First-principles data

According to SevenNet-0 (machine-learned potential), GaAlSeSTe (Cc, No. 9) has an aggregate shear-wave velocity V_S of 1.827 km/s and a Debye temperature derived from elastic moduli of 196.8 K.